{"formula": "amorphous Al2O3 with 7.2 OH per nm²", "case": "reaction [C2H3O2]* + MoOCl4 → Cl* + [C2H3O2]MoOCl3* at a full inhibitor layer of acetic acid (bound by AcOH + OH* → C2H3O2* + H2O; 5.4 per nm²), less one molecule per cell,, 1.11 nm² cell", "xc": "r2SCAN+rVV10", "remark": "one patch of a glass that a learned potential made; the reference layer relaxed to a lower form; the slab has a lower form", "qB(reacting Al, TS) from Bader charge analysis [e]": 2.57, "qB(reacting O, TS) from Bader charge analysis [e]": -1.29, "qB(reacting Mo, TS) from Bader charge analysis [e]": 2.43, "qB(reacting Cl, TS) from Bader charge analysis [e]": -0.65}